CuAu, film with its surfaces parallel to the (110) planes, thickness ≈ 10 Å, Ti substituted for the outermost Au | PBE | mean distance to the nearest neighbour 2.674 Å | distance from a replaced site to the nearest atom of the rest of the film 2.696 Å
TiSi (Cmmm), (100) surface, 14.5 Å film | PBE | mean distance to the nearest neighbour 2.625 Å | distance between the film's outermost nuclei 12.78 Å | shortest distance between two atoms 2.595 Å
ordered Sc0.75Ga0.25N (I4/mmm, No. 139), (100) face, film thickness 9.0 Å | PBE | mean distance to the nearest neighbour 2.162 Å | distance between the film's outermost nuclei 6.701 Å | shortest distance between two atoms 2.112 Å
Al2CaSi2 (P-3m1, No. 164), (11-20) face, film thickness 8.3 Å | PBEsol | mean distance to the nearest neighbour 2.564 Å | distance between the film's outermost nuclei 6.521 Å | shortest distance between two atoms 2.444 Å
MgZn3O4 (Amm2), (010) surface, 11.5 Å film | LDA (remark: doubtful: the cell's symmetry or starting geometry may have kept it from a lower structure) | mean distance to the nearest neighbour 1.889 Å | distance between the film's outermost nuclei 10.61 Å | shortest distance between two atoms 1.833 Å
Co2Pd (Immm), (001) surface, 7.9 Å film | PBEsol | mean distance to the nearest neighbour 2.457 Å | distance between the film's outermost nuclei 6.283 Å | shortest distance between two atoms 2.454 Å
ordered NiGe0.5Si0.5 (P21, No. 4), (001) face, film thickness 9.2 Å | PBEsol | mean distance to the nearest neighbour 2.289 Å | distance between the film's outermost nuclei 8.491 Å | shortest distance between two atoms 2.187 Å
Pb3SeTe2 (P-3m1, No. 164), (10-10) face, film thickness 3.9 Å | PBEsol | mean distance to the nearest neighbour 2.898 Å | distance between the film's outermost nuclei 2.284 Å | shortest distance between two atoms 2.841 Å
ordered Sc0.5In0.5N (R-3m, No. 166), (11-20) face, film thickness 8.1 Å | PBEsol | mean distance to the nearest neighbour 2.170 Å | distance between the film's outermost nuclei 6.450 Å | shortest distance between two atoms 2.068 Å
titanium orthosilicate (TiSiO4) (Cmmm, No. 65), (100) face, film thickness 15.7 Å | PBE | mean distance to the nearest neighbour 1.807 Å | distance between the film's outermost nuclei 15.19 Å | shortest distance between two atoms 1.690 Å
InHg3 (Pmmn, No. 59), (100) face, film thickness 11.4 Å | PBE | mean distance to the nearest neighbour 3.274 Å | distance between the film's outermost nuclei 8.908 Å | shortest distance between two atoms 3.242 Å
AlFe2Si (Fm-3m), (110) surface, 3.9 Å film | PBEsol (remark: doubtful) | mean distance to the nearest neighbour 2.411 Å | distance between the film's outermost nuclei 2.718 Å | shortest distance between two atoms 2.373 Å
Au2Pd (I4/mmm, No. 139), (001) face, film thickness 6.0 Å | PBE | mean distance to the nearest neighbour 2.827 Å | distance between the film's outermost nuclei 3.838 Å | shortest distance between two atoms 2.827 Å
hafnium(IV) oxide (HfO2) (P21212, No. 18), (010) face, film thickness 10.3 Å | PBEsol | mean distance to the nearest neighbour 2.000 Å | distance between the film's outermost nuclei 9.797 Å | shortest distance between two atoms 1.913 Å
fluorite-type cobalt disilicide, (111) face, film thickness 12.4 Å | PBE | mean distance to the nearest neighbour 2.306 Å | distance between the film's outermost nuclei 10.60 Å | shortest distance between two atoms 2.293 Å
AlGaSr, film with its surfaces parallel to the (11-20) planes, thickness ≈ 11 Å, Sn substituted for the outermost Al | PBEsol | mean distance to the nearest neighbour 2.810 Å | height between the outermost atoms 9.251 Å | distance from a replaced site to the nearest atom of the rest of the film 2.597 Å